Compound, Space group, System, Functional, Average volume per atom [Å³/atom]
PtNi2Ge4, R-3m, -2.4% biaxial strain in the (0001) plane, HSE06, 15
HfTiSSe3, Pm, -, r2SCAN+D3(BJ), 23